DFT results

crystal  symmetry  system  method  remark  Fermi contact term for ⁶⁹Ga [MHz]  axial hyperfine coupling constant b of ⁶⁹Ga (with A∥ = a + 2b) [MHz]
wurtzite GaN  P63mc  Ge on Ga's site next to Mn on Ga's site, charge +1, spin 2, about C1 symmetry, nucleus: Ga with 4 N at 1.93 to 1.97 Å, 3.18 Å from the atom with the most spin  r2SCAN on HSE06 geometries  the isotropic part lacks core polarization; in a test radical the isotropic part was over 25% off the all-electron value  21.5  1.29